Calculated properties

crystal & case & method & remark & result \\
\hline
N_S in free-standing monolayer 2H-WS$_{2}$ under 2% biaxial compressive strain & - & dielectric-dependent range-separated hybrid r²SCAN & a charge is only barely stable; such values missed their lab check & donor level (+/0) above E$_{v}$ 0.02 eV; donor level (+/0) below E$_{c}$ 3.10 eV; position of the +1/0 defect transition level relative to E$_{vac}$ -6.34 eV \\
a single Cu adatom on Ru(0001), with a full layer of H in fcc hollows & - & RPBE & the same calculation in r2SCAN+rVV10 missed its lab check on metal adatoms & adatom adsorption energy E$_{ads}$ (gas-phase atom as zero, negative if bound) -1.888 eV \\
silanol-terminated SiO$_{2}$ (α-cristobalite, (101) face) with 4.9 single ≡Si–OH sites per nm² & O atom (in C7H12HfNO2; bonded to O and Hf) of the adsorbed product of the step O-Hf(C5H5)(NMe2)2* + H2O2 → O-Hf(C5H5)(NMe2)(OOH)* + HNMe2 (earlier: HfCp(NMe2)3 binds at O-H and loses NMe2 as HNMe2), areal coverage of 0.61 per square nanometer & HSE06 ΔSCF on r²SCAN+rVV10 geometries & not checked against measurements; the product may have lower forms; less sure, as electrons probably drifted into a level that the hole pulls down & O 1s binding energy shift relative to the O atom bonded to H and O in gas-phase H$_{2}$O$_{2}$ -2.85 eV \\
Ru$_{30}$Al$_{45}$O$_{25}$ (amorphous) & melted and then quenched & r²SCAN on PBEsol geometries & its elements have begun to separate, so it may depend on the cell's size; a learned potential made the glass & density of states at the Fermi level 0.39 states/(eV atom) \\